Computed values

| crystal | system | functional | remark | result |
|---|---|---|---|---|
| bare TaN(100), cubic phase, distorted | reaction Ru(chd)(CO)3 → RuC9H8O3* (in which its C bonds to the surface's N; Ru(chd)(CO)3 = tricarbonyl(1,3-cyclohexadiene)ruthenium), 1.54 nm² surface unit cell | r2SCAN+rVV10 | a structure isn't fully relaxed; the ideal slab's distortion is peculiar to this cell | dTS(C–N) of the bond formed in the reaction 2.02 Å; lower bound for the imaginary normal-mode frequency of the first-order saddle point 197 cm⁻¹ |
| hydroxylated monoclinic ZrO2(-111), with 4.5 bridging OH per nm², carrying the product of O-H* + Mo(NtBu)2(NMe2)2 → O-Mo(NtBu)2(NMe2)* + HNMe2 | reaction Mo(NtBu)2(NMe2)* + H2 → MoH(NtBu)2* + HNMe2, 1.33 nm² cell | r2SCAN+rVV10 | - | dTS(H–N) of the bond formed in the reaction 1.44 Å; dTS(Mo–H) of the bond formed in the reaction 1.88 Å; H-H distance at the transition state, for a bond that the reaction breaks 0.92 Å; Zr–N separation at the saddle point for the bond that breaks 2.46 Å; Mo–N separation at the saddle point for the bond that breaks 2.57 Å; lower bound for the imaginary normal-mode frequency of the first-order saddle point 761 cm⁻¹ |
| amorphous HfO2 with 6.7 OH per 100 Å² of surface | reaction imidazole* → imidazole at a full inhibitor layer of imidazole (bound by imidazole + OH* → C3H3N2* + H2O; 3.3 per nm²), 1.19 nm² surface unit cell | optB88-vdW//r2SCAN+rVV10 | r2SCAN+rVV10 missed its lab check on layers' densities and losses; one patch of a glass that a learned potential made | overall reaction energy to the desorbed, non-interacting products 1.86 eV |
| amorphous TiO2 with 4.1 OH per nm² | reaction O-[C3H9Si]* + TiCl4 → O-TiCl3* + [C3H9Si]Cl at a full inhibitor layer of (dimethylamino)trimethylsilane (bound by SiMe3(NMe2) + H* → SiC3H9* + C2H7N; 3.4 per nm²), less one molecule per cell,, 1.46 nm² cell | r2SCAN+rVV10 | not checked against measurements; one patch of a glass that a learned potential made | ETS − E(separated reactants) 0.24 eV; ETS − EIS, with the adsorbed state as initial state (IS) 1.33 eV; reaction energy with the products still adsorbed, referenced to the separated reactants -0.19 eV; reaction energy to the fully separated products, referenced to the separated reactants -0.10 eV |
| hydroxylated hexagonal La2O3(0001), with 10.0 OH per nm² | reaction Ru(tmm)(CO)3 → RuC7H6O3* (in which the surface's O-H bond parts; Ru(tmm)(CO)3 = tricarbonyl(trimethylenemethane)ruthenium) at a full inhibitor layer of aniline (bound by aniline + OH* → C6H6N* + H2O; 3.3 per nm²), less one molecule per cell,, 1.20 nm² cell, gas at 10 Pa | transition-state theory on optB88-vdW//r2SCAN+rVV10 | not checked against measurements; the slab has a lower form; the surface has many forms, and lower ones may exist; with estimated vibrations | Arrhenius parameter Ea for the rate constant from the adsorbed state at 250 °C 0.93 eV; common logarithm of the forward reaction rate coefficient (per second, from the adsorbed state) at 250 °C 3.4; lg(rf / s⁻¹) per site, reverse reaction excluded, T = 250 °C -1.8 |
| bare Ir(111) | reaction Hf(NMe2)4 → Hf(NMe2)3* + NMe2* (Hf(NMe2)4 = tetrakis(dimethylamido)hafnium), 1.02 nm² cell, gas at 10 Pa | transition-state theory on optB88-vdW//r2SCAN+rVV10 | r2SCAN+rVV10 missed its lab check on sticking probabilities; crowded by its periodic images; the product can fall back, so it assumes a further step that takes 1 s; the saddle may be that of another motion; with estimated vibrations | log10 of the net rate per site in s⁻¹ at 150 °C, ignoring competing reactions -4.0; log10 of the net rate per site in s⁻¹ at 250 °C, ignoring competing reactions -3.4; log10 of the net rate per site in s⁻¹ at 350 °C, ignoring competing reactions -2.9; log10 of the net rate per site in s⁻¹ at 450 °C, ignoring competing reactions -2.6 |
| amorphous MoO3, OH coverage 4.1 nm⁻² (native MoOx model) | tricarbonyl(trimethylenemethane)ruthenium adsorbed on a full inhibitor layer of pyridine (bound by pyridine → C5H4N* + H*; 2.0 per nm²), less one molecule per cell,, surface cell area 1.46 nm², p = 10 Pa | transition-state theory on rev-vdW-DF2//r2SCAN+rVV10 | not checked against measurements; one patch of a glass that a learned potential made; with estimated vibrations | log10(θ) at adsorption-desorption equilibrium for the intact molecule, 250 °C, reactions ignored -8.1 |
| dehydrated a-SiO2 (1.4 free OH nm⁻², strained and exposed Si) | reaction Ru(tmm)(CO)3 → Ru(tmm)(CO)2* + CO (Ru(tmm)(CO)3 = tricarbonyl(trimethylenemethane)ruthenium) at a full inhibitor layer of (dimethylamino)trimethylsilane (bound by SiMe3(NMe2) → SiC3H9* + C2H6N*; 0.7 per nm²), 1.45 nm² surface unit cell | r2SCAN+rVV10 | not checked against measurements; one patch of a glass that a learned potential made; the slab has a lower form | ETS − E(separated reactants) 0.88 eV; ETS − EIS, with the adsorbed state as initial state (IS) 1.63 eV; ΔETS, inhibited minus uninhibited surface, each at its best site -0.26 eV; reaction energy with the products still adsorbed, referenced to the separated reactants 0.64 eV; reaction energy to the fully separated products, referenced to the separated reactants 0.89 eV |
| Ru (0001), bare | bis(ethylcyclopentadienyl)ruthenium adsorbed on a full inhibitor layer of CF3C2H4SH (bound by CF3C2H4SH → C3H4SF3* + ½ H2; 5.7 per nm²), less one molecule per cell,, surface cell area 1.57 nm², p = 10 Pa | transition-state theory on r2SCAN+rVV10 | not checked against measurements; the reference layer relaxed to a lower form; with estimated vibrations | log10(θ) at adsorption-desorption equilibrium for the intact molecule, 250 °C, reactions ignored -7.6 |
| w-CoO(0001) with a bridging OH density of 5.7 × 10¹⁴ cm⁻² (Co native oxide model) | reaction O-H* + HfCp(NMe2)3 → O-Hf(NMe2)3* + CpH (HfCp(NMe2)3 = (cyclopentadienyl)tris(dimethylamido)hafnium), 1.40 nm² surface unit cell | r2SCAN+rVV10 | - | Hf–O bond length of the newly formed bond in the product 1.95 Å |
| 2×1-reconstructed Si(100) with both atoms of each dimer terminated by one H apiece | reaction Si-H* + MoO2Cl2 → Si-MoO2Cl* + HCl (with one of its O inserted into a bond of the surface), surface cell area 1.18 nm², p = 10 Pa | transition-state theory on optB88-vdW//r2SCAN+rVV10 | r2SCAN+rVV10 missed its lab check on sticking probabilities; a lower, reacted state exists; a spin crossing wasn't calculated; a structure isn't fully relaxed; other bonds change too; the saddle may be that of another motion; with estimated vibrations | Arrhenius parameter Ea for the rate constant from the adsorbed state at 250 °C 1.09 eV; common logarithm of the forward reaction rate coefficient (per second, from the adsorbed state) at 250 °C 2.4; log kb (base 10, backward reaction, s⁻¹) at 250 °C 9.8; log10 of the reaction probability per impingement at T = 250 °C -10.2 |
| W (110), bare | reaction [C4H9S]* + Ta(NMe2)5 → NMe2* + [C4H9S]Ta(NMe2)4 (Ta(NMe2)5 = pentakis(dimethylamido)tantalum) at a full inhibitor layer of butanethiol (bound by BuSH → C4H9S* + ½ H2; 6.1 per nm²), 1.48 nm² surface unit cell | rev-vdW-DF2//r2SCAN+rVV10 | not checked against measurements; a surface atom is drawn up, over an unknown barrier; an inhibitor lifts off the surface, over an unknown barrier; from a constrained structure, not a true saddle | ETS − E(separated reactants) 9.93 eV; ETS − EIS, with the adsorbed state as initial state (IS) 10.40 eV |
| amorphous Si2N2O slab bearing NH2 (1.7 nm⁻²), OH (3.4 nm⁻²) and NH (3.4 nm⁻²) | reaction O-H* + Hf(NMe2)4 → O-Hf(NMe2)3* + HNMe2 (Hf(NMe2)4 = tetrakis(dimethylamido)hafnium) at a full inhibitor layer of (dimethylamino)trimethylsilane (bound by SiMe3(NMe2) + H* → SiC3H9* + C2H7N; 2.5 per nm²), less one molecule per cell,, surface cell area 1.18 nm², p = 10 Pa | transition-state theory on optB88-vdW//r2SCAN+rVV10 | not checked against measurements; its edge-sharing tetrahedra may be unusually reactive; one patch of a glass that a learned potential made; the slab has a lower form; with estimated vibrations | log10 of the net rate per site in s⁻¹ at 150 °C, ignoring competing reactions -1.4; log10 of the net rate per site in s⁻¹ at 250 °C, ignoring competing reactions -2.4; log10 of the net rate per site in s⁻¹ at 350 °C, ignoring competing reactions -3.1 |
| Cu (111), bare | inhibitor layer of dichlorodimethylsilane (bound by SiMe2Cl2 → SiC2H6Cl* + Cl*), 0.7 molecules per nm² in a 1.48 nm² surface cell | r2SCAN+rVV10 | this layer may not form | work function Φ 4.68 eV |
| amorphous Al2O3 with 7.2 OH per 100 Å² of surface | reaction butanal → butanal* (bound by its C and its O, with one of the surface's OH pulled off it and onto the C in the product's settled form), 1.11 nm² surface unit cell | HSE06-D3(BJ)//r2SCAN+rVV10 | not checked against measurements; one patch of a glass that a learned potential made; the slab has a lower form | ΔE_rxn (separated reactants → adsorbed products, surface annealed) -1.03 eV |
| bare TiN(100) | reaction RuO4 → RuO3* + O* at a full inhibitor layer of methanesulfonic acid (bound by MeSO3H → CH3SO3* + ½ H2; 5.6 per nm²), 1.78 nm² cell, gas at 10 Pa | transition-state theory on rev-vdW-DF2//r2SCAN+rVV10 | not checked against measurements; from a constrained structure, not a true saddle; its electronic state is in doubt; the adsorbed precursor is ionized, so this holds only at about one per cell; the final products' energy is unknown; with estimated vibrations | log10 of the net rate per site in s⁻¹ at 150 °C, ignoring competing reactions -47.4; log10 of the net rate per site in s⁻¹ at 250 °C, ignoring competing reactions -38.5; log10 of the net rate per site in s⁻¹ at 350 °C, ignoring competing reactions -32.4 |
| disordered RuO2/Ru(0001) with 3.8 OH nm⁻², a stand-in for ruthenium's native oxide | reaction [C4H11O3P]* + Ru(tmm)(CO)3 → [C4H11O3P]Ru(tmm)(CO)2* + CO (Ru(tmm)(CO)3 = tricarbonyl(trimethylenemethane)ruthenium) at a full inhibitor layer of butylphosphonic acid (bound by BuPO3H2 + OH* → PC4H10O3* + H2O; 3.8 per nm²), less one molecule per cell,, surface cell area 1.57 nm², p = 10 Pa | transition-state theory on rev-vdW-DF2//r2SCAN+rVV10 | not checked against measurements; an unconfirmed saddle; its electronic state is in doubt; one patch of a glass that a learned potential made; the reference layer relaxed to a lower form; the separated products may be too high; with estimated vibrations | log10 of the net rate per site in s⁻¹ at 150 °C, ignoring competing reactions -18.0; log10 of the net rate per site in s⁻¹ at 250 °C, ignoring competing reactions -14.8; log10 of the net rate per site in s⁻¹ at 350 °C, ignoring competing reactions -12.6 |
| Cu2O(100) with 5.6 bridging OH per nm² (a model of copper's native oxide), carrying the product of CoCp(CO)2 → C7H4CoO2* + H* (by C-H scission) | reaction Co(CO)2(C5H4)* + H2 → Co(CO)(C5H4)(H2)* + CO (with the co-reactant's H-H bond parted), 1.43 nm² surface unit cell | rev-vdW-DF2//r2SCAN+rVV10 | not checked against measurements; the precursor's own reaction is doubtful | reaction energy with the products still adsorbed, referenced to the separated reactants 0.84 eV; reaction energy to the fully separated products, referenced to the separated reactants 1.05 eV; energy of the separated products relative to the separated reactants, with surface annealing 0.97 eV; reaction energy for desorption of the gaseous product 0.22 eV |
| Rh (111), bare | bis(ethylcyclopentadienyl)ruthenium adsorbed on a full inhibitor layer of aniline (bound by aniline → C6H6N* + ½ H2; 3.0 per nm²), surface cell area 0.99 nm², p = 10 Pa | transition-state theory on r2SCAN+rVV10 | not checked against measurements; crowded by its periodic images; r2SCAN+rVV10's magnetism here may be an artefact; with estimated vibrations | log10(θ) at adsorption-desorption equilibrium for the intact molecule, 250 °C, reactions ignored -3.9 |
| bare Pt(111) | HfCl4 adsorbed on a full inhibitor layer of butanal (bound by butanal → C4H7O* + ½ H2; 5.4 per nm²), less one molecule per cell,, 1.67 nm² cell | rev-vdW-DF2//r2SCAN+rVV10 | not checked against measurements; the reference layer relaxed to a lower form | non-dissociative adsorption energy (negative if bound) -0.81 eV |
| amorphous InGaZnO4 with 6.9 OH per 100 Å² of surface | reaction O-H* + Ru(EtCp)2 → O-Ru(EtCp)* + EtCpH (Ru(EtCp)2 = bis(ethylcyclopentadienyl)ruthenium) at a full inhibitor layer of aniline (bound by aniline + OH* → C6H6N* + H2O; 4.3 per nm²), 1.16 nm² surface unit cell | HSE06-D3(BJ)//r2SCAN+rVV10 | not checked against measurements; one patch of a glass that a learned potential made; the slab has a lower form | reaction energy with the products still adsorbed, referenced to the separated reactants 3.31 eV; reaction energy to the fully separated products, referenced to the separated reactants 2.90 eV |
| amorphous Si3N4 with 4.3 NH2 and 4.3 NH per nm², carrying the product of RuCpEt(CO)2 → RuC9H10O2* (with new covalent bonds) | reaction Ru(C5H5)Et(CO)2* + H2 → RuH(C5H5)(CO)2* + C2H6, 1.16 nm² surface unit cell | HSE06-D3(BJ)//r2SCAN+rVV10 | not checked against measurements; a higher saddle may lie on the way; an approximate top, which may be no true saddle; its edge-sharing tetrahedra may be unusually reactive; one patch of a glass that a learned potential made; the adsorbed and transition states count from slightly different forms of the surface; the reference surface relaxed to a lower form; the slab has a lower form | ETS − EIS, with the adsorbed state as initial state (IS) 1.90 eV |
| amorphous WO3 surface bearing 4.1 OH groups per square nanometer, a model of the native oxide on W metal | reaction Mo(PhEt)2 → Mo(PhEt)* + PhEt (Mo(PhEt)2 = bis(ethylbenzene)molybdenum), surface cell area 1.46 nm², p = 10 Pa | transition-state theory on optB88-vdW//r2SCAN+rVV10 | r2SCAN+rVV10 missed its lab check on sticking probabilities; a lower path may exist; an electron probably moves on adsorption; an upper limit; from a constrained structure, not a true saddle; its electronic state is in doubt; one patch of a glass that a learned potential made; the adsorbed molecule is an ion; with estimated vibrations | Arrhenius parameter Ea for the rate constant from the adsorbed state at 250 °C 0.95 eV; common logarithm of the forward reaction rate coefficient (per second, from the adsorbed state) at 250 °C 1.9 |
| Mo (110), bare | reaction Mo(CO)6 → Mo(CO)5* + CO* at a full inhibitor layer of (dimethylamino)trimethylsilane (bound by SiMe3(NMe2) → SiC5H14N* + ½ H2; 2.0 per nm²), surface cell area 1.54 nm², p = 10 Pa | transition-state theory on optB88-vdW//r2SCAN+rVV10 | not checked against measurements; from a constrained structure, not a true saddle; its electronic state is in doubt; the inhibitors move aside, over an unknown barrier; the rate leaves out the wait in a deeper state, so may be far too fast; the top may be a constrained point on the way into the layer; with estimated vibrations | log10 of the net rate per site in s⁻¹ at 150 °C, ignoring competing reactions -7.0; log10 of the net rate per site in s⁻¹ at 250 °C, ignoring competing reactions -6.3; log10 of the net rate per site in s⁻¹ at 350 °C, ignoring competing reactions -5.8 |